compound & symmetry & system & experiment & theory & result \\
\hline
Al3In2P3Sb2 & Cm & - & - & DFT-r2SCAN & average nearest-neighbor distance around In (CN = 4) 2.602 Å; average nearest-neighbor distance around Al (CN = 4) 2.542 Å \\
(111)-oriented cubic silver oxide surface & Pn-3m & slab thickness = 10.9 Å & - & revPBE & electron affinity χ 4.58 eV \\
TiO2-II & Pbcn & (010) surface, 8.2 Å film & bulk TiO2 (anatase, I41/amd): smallest direct gap 3.5 eV & DFT-PBEsol & calculated minimum direct energy gap 2.642 eV \\
CrMn2O6 & Cmce & isolated sheet, 1 layer thick & - & PBE+D3(BJ) & max. atomic spin moment m_s 2.808 Bohr magnetons \\